Task: estimate the vdW-DF-cx result for Al substituting for W in W2B in I4/mcm (1 in 16) (remark: doubtful: it includes the strain energy of another functional's geometry).
Answer: substitution energy E_sub 0.34 eV

Q: What does PBEsol give for Nb substituting for In (site 1 of 2) in InSb-IV in Cmcm (1 in 12) (remark: doubtful: a missing or small moment may come from starting with too little spin, or none)?
A: The substitution energy E_sub is 1.22 eV.

Task: estimate the rev-vdW-DF2 result for an indium-for-tin substitution (next to 3 Ge and 1 Si) in SnGe4Si in Pm, No. 6 (1-in-4 replacement) (remark: doubtful: it includes the strain energy of another functional's geometry).
Answer: substitution energy E_sub 0.28 eV

Q: What does PBEsol give for a lead-for-germanium substitution in TaTi2Ge in P4/mmm, No. 123 (1-in-8 replacement)?
A: The substitution energy E_sub is 1.68 eV.

Task: estimate the SevenNet-0 (machine-learned potential) result for a fluorine-for-nitrogen substitution (next to 4 Hf and 2 Zr) in ordered Hf1.5Zr0.5N in C2/m, No. 12 (1-in-12 replacement).
Answer: substitution energy E_sub 0.52 eV

Q: What does MACE-MPA-0 (machine-learned potential) give for Mn substituting for Ru in RuNi7 in Fm-3m (1 in 4)?
A: The substitution energy E_sub is -1.00 eV.

Task: estimate the HSE06 result for a bromine-for-tellurium substitution in Zn2CdS2Te in Imm2, No. 44 (1-in-5 replacement) (remark: doubtful: it includes the strain energy of another functional's geometry).
Answer: substitution energy E_sub 0.53 eV

Task: estimate the PET-OMat-S (machine-learned potential) result for a zirconium-for-tantalum substitution (site 2 of 4) in ordered Ta0.5Nb0.5As0.125P0.875 in Cm, No. 8 (1-in-8 replacement).
Answer: substitution energy E_sub -0.57 eV

Task: estimate the OFR2 result for a rubidium-for-barium substitution in Pd4ScBa2Sb3 in C222, No. 21 (1-in-6 replacement) (remark: doubtful: it includes the strain energy of another functional's geometry).
Answer: substitution energy E_sub 1.87 eV

Q: What does r2SCAN+SOC give for a tungsten-for-hafnium substitution in ordered HfAs0.5P0.5 in R-3m, No. 166 (1-in-32 replacement) (remark: doubtful: it includes the strain energy of another functional's geometry)?
A: The substitution energy E_sub is 3.12 eV.

Task: estimate the HSE06 result for a niobium-for-titanium substitution (6-fold site) in CoTi2 in Fd-3m, No. 227 (1-in-16 replacement).
Answer: substitution energy E_sub 0.39 eV

Task: estimate the SG4 result for Pb substituting for Mg (site 1 of 5) in Mg15Y in P-6m2 (1 in 45).
Answer: substitution energy E_sub -0.19 eV

Task: estimate the SevenNet-l3i5 (machine-learned potential) result for a titanium-for-manganese substitution (6-fold site) in NiMn5S8 in I-4m2, No. 119 (1-in-10 replacement).
Answer: substitution energy E_sub -2.12 eV

Q: What does SevenNet-l3i5 (machine-learned potential) give for a tin-for-vanadium substitution in VLiSe2 in R3m, No. 160 (1-in-7 replacement)?
A: The substitution energy E_sub is 1.90 eV.

Q: What does PET-MAD-S 1.6 (machine-learned potential) give for a chlorine-for-sulfur substitution (site 3 of 4) in Sn3PbS4 in Pm, No. 6 (1-in-16 replacement) (remark: doubtful: it includes the strain energy of another functional's geometry)?
A: The substitution energy E_sub is -0.39 eV.

Task: estimate the LDA result for Te substituting for S (site 1 of 2) in Sc4SiS3 in I4/mmm (1 in 12) (remark: doubtful: it includes the strain energy of another functional's geometry).
Answer: substitution energy E_sub 2.56 eV

Task: estimate the PBEsol result for Bi substituting for Zr in ZrWN2 in P-6m2 (1 in 8).
Answer: substitution energy E_sub 7.85 eV

Q: What does r2SCAN+rVV10 give for Mn substituting for Hf in HfPt3Pd4 in C2/m (1 in 4) (remark: doubtful: it includes the strain energy of another functional's geometry)?
A: The substitution energy E_sub is 2.54 eV.

Task: estimate the MS1 result for Sn substituting for Al in Mg2Al2Se5 in P-3m1 (1 in 8) (remark: doubtful: it includes the strain energy of another functional's geometry).
Answer: substitution energy E_sub 2.34 eV

Q: What does optB88-vdW give for a lead-for-arsenic substitution (site 1 of 2) in Hf2As in P31m, No. 157 (1-in-9 replacement) (remark: doubtful: it includes the strain energy of another functional's geometry)?
A: The substitution energy E_sub is 2.88 eV.

Q: What does AM05 give for a mercury-for-gold substitution (next to 2 Au, 2 In and 6 Ni) in InAu2Ni2 in C2/c, No. 15 (1-in-12 replacement) (remark: doubtful: it includes the strain energy of another functional's geometry)?
A: The substitution energy E_sub is -0.54 eV.

Task: estimate the HSE06 result for a platinum-for-cobalt substitution (site 2 of 2) in NiCo2FeSe6 in R3, No. 146 (1-in-6 replacement).
Answer: substitution energy E_sub 0.30 eV

Task: estimate the r2SCAN result for Pb substituting for Ir in Ba2LuIrO6 in Fm-3m (1 in 4).
Answer: substitution energy E_sub 0.73 eV

Q: What does PBEsol+D3(BJ) give for a germanium-for-phosphorus substitution (site 2 of 2) in ordered Ga0.6Al0.4P0.6Sb0.4 in Cm, No. 8 (1-in-9 replacement) (remark: doubtful: it includes the strain energy of another functional's geometry)?
A: The substitution energy E_sub is 1.25 eV.

Q: What does BEEF-vdW give for a tellurium-for-arsenic substitution (site 1 of 3) in Al5NAs3Sb in Cm, No. 8 (1-in-18 replacement) (remark: doubtful: it includes the strain energy of another functional's geometry)?
A: The substitution energy E_sub is 0.64 eV.

Task: estimate the PET-OMat-S (machine-learned potential) result for an iridium-for-cobalt substitution in CoInSb in F-43m, No. 216 (1-in-8 replacement).
Answer: substitution energy E_sub -0.46 eV

Task: estimate the PET-OMat-S (machine-learned potential) result for Ge substituting for Sn in A15 Nb3Sn in Pm-3n (1 in 8).
Answer: substitution energy E_sub -0.38 eV

Task: estimate the r2SCAN result for Tl substituting for In (4-fold site) in Ba2In2O5 in Ima2 (1 in 8).
Answer: substitution energy E_sub 2.28 eV

Q: What does LDA give for a rhenium-for-niobium substitution (12-fold site) in Nb5Te4 in I4/m, No. 87 (1-in-25 replacement) (remark: doubtful: it includes the strain energy of another functional's geometry)?
A: The substitution energy E_sub is 1.97 eV.

Q: What does PET-OMat-S+D3(BJ) (machine-learned potential) give for a zinc-for-sulfur substitution (site 2 of 3) in ZrS3 in P21/m, No. 11 (1-in-36 replacement)?
A: The substitution energy E_sub is 0.84 eV.

Q: What does HSE06 give for a chromium-for-niobium substitution (5-fold site) in γ-Nb4N3 (1-in-20 replacement)?
A: The substitution energy E_sub is 1.26 eV.

Task: estimate the WC result for a nitrogen-for-oxygen substitution (6-fold site) in BiSr2RbO5 in Immm, No. 71 (1-in-20 replacement) (remark: doubtful: it includes the strain energy of another functional's geometry).
Answer: substitution energy E_sub 4.72 eV